Within r2SCAN, SrB6 (space group Pm-3m) is found to have a theoretical density of 3.44 g/cc, a decomposition energy (negative if stable) of -254 meV per atom, a cohesive energy of 6.09 eV/atom and a total density of states (TDOS) at EF of 0.01 per eV per atom. Experimentally, it has a density of 3.39 g/cm³.

Within PBEsol, Heusler Pd2ZrIn (elements: metals) is found to have an E_form of the lowest-energy stoichiometric antisite pair of 1.37 eV.

KYP2O7 (space group P2_1/m) was studied in r2SCAN, where its magnetic moment per atom equals 0.00 Bohr magnetons per atom.

La12Y11InO24(O2)12 (space group Cm) was studied in r2SCAN, where its formation energy per atom equals -3.07 eV/atom.

ErUN2 (space group P4/mmm) was studied in r2SCAN, where its formation energy per atom equals -1.77 eV/atom.

Within r2SCAN, the (010) face of ordered Mg0.25Zn0.75O (space group Cm) (remark: on (010), C next to Mg, H to O) is found to have a r2SCAN activation energy for dissociation of adsorbed CH4 of 1.24 eV, a r²SCAN barrier height Eb for dissociative chemisorption of gaseous CH4 of 0.923 eV, an E_ads(dissociated CH4, adjacent fragments, r2SCAN) of 0.79 eV and an ETS(CH4 dissociation, r²SCAN) of 0.92 eV.

Within r2SCAN+rVV10, SrAu2SiSe4 (space group I222) is found to have a theoretical density of 6.62 g/cc, a decomposition energy (negative if stable) of 49 meV per atom and a cohesive energy of 3.92 eV/atom.

The (502) face of SrPdSi (space group P2_13) was studied in r2SCAN, where its surface energy σ equals 1.09 J m⁻².